Simulation summary

Within PBEsol ΔSCF on r²SCAN+rVV10 geometries, a Si atom (bonded to H and 3 C) of intact adsorbed SiHMe3 on hydroxylated monoclinic ZrO2(-111), with 4.5 bridging OH per nm² (coverage 0.75 per nm²) (remark: its lab check passed, but had no case like this) is found to have a Si 2p3/2 core ionization energy (relative to the vacuum level of the surface with no adsorbate, calibrated using one experimental peak) of 105.41 eV.